DFT results

amorphous mixed oxide of indium, gallium and zinc in the atomic proportions 10:1:1, In atom (bonded to 5 O; 3.88 Å from the defect) at interstitial H (charge -1; as H on metal; nearest metals In at 1.7 Å, In at 2.2 Å, Zn at 2.3 Å, Zn at 3.4 Å and In at 3.5 Å)
functional: r2SCAN
remark: such values missed their lab check, which had only other elements; a learned potential made the glass; usually not the lowest form at this charge; includes a lasting rearrangement of the glass; the sign means little, as η is near 1
¹¹⁵In NMR quadrupolar coupling parameter C_Q: -77 MHz
η_Q: 0.90

amorphous In2O3, In atom (bonded to 6 O; 3.95 Å from the defect) at an O vacancy holding one H (charge +1; as H on metal; the missing O was bonded to 3 In; nearest metals In at 2.1 Å, In at 2.3 Å, In at 3.1 Å, In at 3.7 Å and In at 3.9 Å)
functional: r2SCAN
remark: such values missed their lab check, which had only other elements; a learned potential made the glass; includes a lasting rearrangement of the glass
¹¹⁵In NMR quadrupolar coupling parameter C_Q: -325 MHz
η_Q: 0.40